We ran transition-state theory on r2SCAN+rVV10 on the reaction SiHCl3(g) → SiHCl2* + Cl* (dissociative adsorption; the two halves go to the two atoms of one dimer) at whichever two nearby dimer atoms give the lowest path (bare Si and bare Si) on clean Si(001)-2×1 with −3.0% in-plane biaxial strain (periodic surface cell, 2.22 nm²) (remark: this method missed its lab check on barriers) and found that its decadic logarithm of the rate per available site in 1/s, from the gas phase over the barrier, at 1 Torr and 400 °C is 2.1, its decadic logarithm of the rate per available site in 1/s, from the gas phase over the barrier, at 1 Torr and 600 °C is 2.0, its decadic logarithm of the rate per available site in 1/s, from the gas phase over the barrier, at 1 Torr and 800 °C is 1.9, its decadic logarithm of the rate per available site in 1/s, from the gas phase over the barrier, at 1 Torr and 1000 °C is 1.9, its log k (base 10, s⁻¹) referenced to the adsorbed state, T = 400 °C is 10.4 and its log k (base 10, s⁻¹) referenced to the adsorbed state, T = 600 °C is 10.7.